r²SCAN+rVV10 run on freestanding (010)-oriented monoclinic HfO2 (P21/c) thin film with a thickness of 4 cation layers, clean slab (remark: not checked against measurements; it may have no barrier to the lower form; only metastable) finished: cation sublattice layer spacing L1–L2 (L1 at the surface, both faces averaged) = 2.587 Å, cation sublattice layer spacing L2–L3 (L1 at the surface, both faces averaged) = 2.615 Å